| crystal | symmetry | system | theory | result |
|---|---|---|---|---|
| SnAlTi4C2 | P-6m2 | 119Sn Mössbauer spectrum | r²SCAN | δ(Sn) relative to CaSnO3 or SnO2 2.04 mm/s; Sn Mössbauer ΔEQ 2.45 mm/s; Vzz at the Sn nucleus -29.6 ×10²¹ V/m²; (Vxx − Vyy)/Vzz at the Sn site 0.00 |
| LaMg2Ag2Sn2 | R-3m | 119Sn Mössbauer spectrum | r²SCAN | δ(Sn) relative to CaSnO3 or SnO2 1.90 mm/s; Sn Mössbauer ΔEQ -0.28 mm/s; Vzz at the Sn nucleus 3.37 ×10²¹ V/m²; (Vxx − Vyy)/Vzz at the Sn site 0.00 |
| Y3Sc2Sn3 | P63/mcm | 119Sn Mössbauer spectrum | r²SCAN | δ(Sn) relative to CaSnO3 or SnO2 1.78 mm/s; Sn Mössbauer ΔEQ -0.97 mm/s; Vzz at the Sn nucleus 11.1 ×10²¹ V/m²; (Vxx − Vyy)/Vzz at the Sn site 0.55 |
| Sn4AgFe | I4/mcm | 119Sn Mössbauer spectrum | r²SCAN | δ(Sn) relative to CaSnO3 or SnO2 2.34 mm/s; Sn Mössbauer ΔEQ -0.78 mm/s; Vzz at the Sn nucleus 8.85 ×10²¹ V/m²; (Vxx − Vyy)/Vzz at the Sn site 0.60 |
| Sn2Ga2Au5 | C2/m | 119Sn Mössbauer spectrum | r²SCAN | δ(Sn) relative to CaSnO3 or SnO2 2.49 mm/s; Sn Mössbauer ΔEQ -0.50 mm/s; Vzz at the Sn nucleus 5.61 ×10²¹ V/m²; (Vxx − Vyy)/Vzz at the Sn site 0.72 |
| SnLa6Sb | P4/mmm | 119Sn Mössbauer spectrum | r²SCAN | δ(Sn) relative to CaSnO3 or SnO2 1.75 mm/s; Sn Mössbauer ΔEQ -0.03 mm/s; Vzz at the Sn nucleus 0.32 ×10²¹ V/m²; (Vxx − Vyy)/Vzz at the Sn site 0.00 |
| SnCdK2 | Cmcm | 119Sn Mössbauer spectrum | r²SCAN | δ(Sn) relative to CaSnO3 or SnO2 2.07 mm/s; Sn Mössbauer ΔEQ 0.45 mm/s; Vzz at the Sn nucleus -4.95 ×10²¹ V/m²; (Vxx − Vyy)/Vzz at the Sn site 0.77 |
| Sn2NiTi6 | P-62m | 119Sn Mössbauer spectrum | r²SCAN | δ(Sn) relative to CaSnO3 or SnO2 1.73 mm/s; Sn Mössbauer ΔEQ -1.46 mm/s; Vzz at the Sn nucleus 17.6 ×10²¹ V/m²; (Vxx − Vyy)/Vzz at the Sn site 0.03 |
| SnInMg2La | Cmcm | 119Sn Mössbauer spectrum | r²SCAN | δ(Sn) relative to CaSnO3 or SnO2 2.00 mm/s; Sn Mössbauer ΔEQ -1.52 mm/s; Vzz at the Sn nucleus 17.9 ×10²¹ V/m²; (Vxx − Vyy)/Vzz at the Sn site 0.40 |
| SnMgAg2Se4 | I-42m | 119Sn Mössbauer spectrum | r2SCAN+rVV10 | δ(Sn) relative to CaSnO3 or SnO2 1.65 mm/s; Sn Mössbauer ΔEQ -0.13 mm/s; Vzz at the Sn nucleus 1.61 ×10²¹ V/m²; (Vxx − Vyy)/Vzz at the Sn site 0.00 |
| Sn2Ru2La2N | C2/m | 119Sn Mössbauer spectrum | r²SCAN | δ(Sn) relative to CaSnO3 or SnO2 1.82 mm/s; Sn Mössbauer ΔEQ -1.15 mm/s; Vzz at the Sn nucleus 13.8 ×10²¹ V/m²; (Vxx − Vyy)/Vzz at the Sn site 0.23 |
| Sc5SnSe4 | I4/m | 119Sn Mössbauer spectrum | r²SCAN | δ(Sn) relative to CaSnO3 or SnO2 1.90 mm/s; Sn Mössbauer ΔEQ -0.06 mm/s; Vzz at the Sn nucleus 0.72 ×10²¹ V/m²; (Vxx − Vyy)/Vzz at the Sn site 0.00 |
| Mg2InSn2 | P4/mbm | 119Sn Mössbauer spectrum | r²SCAN | δ(Sn) relative to CaSnO3 or SnO2 2.28 mm/s; Sn Mössbauer ΔEQ -1.04 mm/s; Vzz at the Sn nucleus 11.3 ×10²¹ V/m²; (Vxx − Vyy)/Vzz at the Sn site 0.81 |
| SnLa6Se5 | C2/m | 119Sn Mössbauer spectrum | r2SCAN+rVV10 | δ(Sn) relative to CaSnO3 or SnO2 1.99 mm/s; Sn Mössbauer ΔEQ -0.03 mm/s |
| Sn2PbRb2S4 | C2/m | 119Sn Mössbauer spectrum | r2SCAN+rVV10 | δ(Sn) relative to CaSnO3 or SnO2 2.79 mm/s; Sn Mössbauer ΔEQ 1.12 mm/s; Vzz at the Sn nucleus -13.5 ×10²¹ V/m²; (Vxx − Vyy)/Vzz at the Sn site 0.02 |
| Sn2Au7Ca2 | C2/m | 119Sn Mössbauer spectrum | r²SCAN | δ(Sn) relative to CaSnO3 or SnO2 2.35 mm/s; Sn Mössbauer ΔEQ -1.67 mm/s; Vzz at the Sn nucleus 20.2 ×10²¹ V/m²; (Vxx − Vyy)/Vzz at the Sn site 0.11 |
| Ca6Sn2ON | Fm-3m | 119Sn Mössbauer spectrum | r²SCAN | δ(Sn) relative to CaSnO3 or SnO2 1.79 mm/s; Sn Mössbauer ΔEQ 0.00 mm/s |
| SnGaS2 | I4/mcm | 119Sn Mössbauer spectrum | r²SCAN | δ(Sn) relative to CaSnO3 or SnO2 3.52 mm/s; Sn Mössbauer ΔEQ 3.34 mm/s; Vzz at the Sn nucleus -40.3 ×10²¹ V/m²; (Vxx − Vyy)/Vzz at the Sn site 0.00 |
| Sn2Pt9Fe | P4/mmm | 119Sn Mössbauer spectrum | r²SCAN | δ(Sn) relative to CaSnO3 or SnO2 1.41 mm/s; Sn Mössbauer ΔEQ -0.12 mm/s; Vzz at the Sn nucleus 1.39 ×10²¹ V/m²; (Vxx − Vyy)/Vzz at the Sn site 0.01 |
| Sn3Zr10Sb3 | P-62m | 119Sn Mössbauer spectrum | r²SCAN | δ(Sn) relative to CaSnO3 or SnO2 1.67 mm/s; Sn Mössbauer ΔEQ -0.96 mm/s; Vzz at the Sn nucleus 10.4 ×10²¹ V/m²; (Vxx − Vyy)/Vzz at the Sn site 0.85 |
| BaSr2SnCl8 | Pmmm | 119Sn Mössbauer spectrum | r2SCAN+rVV10 | δ(Sn) relative to CaSnO3 or SnO2 4.40 mm/s; Sn Mössbauer ΔEQ -0.12 mm/s; Vzz at the Sn nucleus 1.38 ×10²¹ V/m²; (Vxx − Vyy)/Vzz at the Sn site 0.37 |
| ordered Sn0.5Si3.5N5 | Pc | 119Sn Mössbauer spectrum | r²SCAN | δ(Sn) relative to CaSnO3 or SnO2 3.68 mm/s; Sn Mössbauer ΔEQ 2.40 mm/s; Vzz at the Sn nucleus -28.4 ×10²¹ V/m²; (Vxx − Vyy)/Vzz at the Sn site 0.33 |
| SnMnRb2Br6 | Fm-3m | 119Sn Mössbauer spectrum | r2SCAN+rVV10 | δ(Sn) relative to CaSnO3 or SnO2 4.16 mm/s; Sn Mössbauer ΔEQ 0.03 mm/s; Vzz at the Sn nucleus -0.35 ×10²¹ V/m²; (Vxx − Vyy)/Vzz at the Sn site 0.00 |
| Ag2SnGeBr6 | R3 | 119Sn Mössbauer spectrum | r2SCAN+rVV10 | δ(Sn) relative to CaSnO3 or SnO2 3.99 mm/s; Sn Mössbauer ΔEQ 0.38 mm/s; Vzz at the Sn nucleus -4.64 ×10²¹ V/m²; (Vxx − Vyy)/Vzz at the Sn site 0.00 |
| SnUK2Se4 | P2/m | 119Sn Mössbauer spectrum | r2SCAN+rVV10 | δ(Sn) relative to CaSnO3 or SnO2 3.84 mm/s; Sn Mössbauer ΔEQ -0.13 mm/s; Vzz at the Sn nucleus 1.50 ×10²¹ V/m²; (Vxx − Vyy)/Vzz at the Sn site 0.59 |
| Sn2V6C | P-62m | 119Sn Mössbauer spectrum | r²SCAN | δ(Sn) relative to CaSnO3 or SnO2 1.68 mm/s; Sn Mössbauer ΔEQ -1.57 mm/s; Vzz at the Sn nucleus 18.9 ×10²¹ V/m²; (Vxx − Vyy)/Vzz at the Sn site 0.04 |
| SnZnTeO6 | P321 | 119Sn Mössbauer spectrum | r²SCAN | δ(Sn) relative to CaSnO3 or SnO2 0.09 mm/s; Sn Mössbauer ΔEQ 0.31 mm/s; Vzz at the Sn nucleus -3.71 ×10²¹ V/m²; (Vxx − Vyy)/Vzz at the Sn site 0.03 |
| NiTiSnSe3 | P21/m | 119Sn Mössbauer spectrum | r2SCAN+rVV10 | δ(Sn) relative to CaSnO3 or SnO2 3.46 mm/s; Sn Mössbauer ΔEQ 1.16 mm/s; Vzz at the Sn nucleus -12.8 ×10²¹ V/m²; (Vxx − Vyy)/Vzz at the Sn site 0.77 |
| La2SnSe4 | C2/m | 119Sn Mössbauer spectrum | r2SCAN+rVV10 | δ(Sn) relative to CaSnO3 or SnO2 3.92 mm/s; Sn Mössbauer ΔEQ 0.38 mm/s; Vzz at the Sn nucleus -4.63 ×10²¹ V/m²; (Vxx − Vyy)/Vzz at the Sn site 0.07 |
| BiSn2Au6 | C2/c | 119Sn Mössbauer spectrum | r²SCAN | δ(Sn) relative to CaSnO3 or SnO2 2.18 mm/s; Sn Mössbauer ΔEQ -0.49 mm/s; Vzz at the Sn nucleus 5.92 ×10²¹ V/m²; (Vxx − Vyy)/Vzz at the Sn site 0.18 |
| BaMg2Sn2O7 | I4/mmm | 119Sn Mössbauer spectrum | r²SCAN | δ(Sn) relative to CaSnO3 or SnO2 0.06 mm/s; Sn Mössbauer ΔEQ 0.35 mm/s; Vzz at the Sn nucleus -4.17 ×10²¹ V/m²; (Vxx − Vyy)/Vzz at the Sn site 0.00 |
| Sn2GaSr8 | C2/m | 119Sn Mössbauer spectrum | r²SCAN | δ(Sn) relative to CaSnO3 or SnO2 1.88 mm/s; Sn Mössbauer ΔEQ -0.37 mm/s; Vzz at the Sn nucleus 3.99 ×10²¹ V/m²; (Vxx − Vyy)/Vzz at the Sn site 0.90 |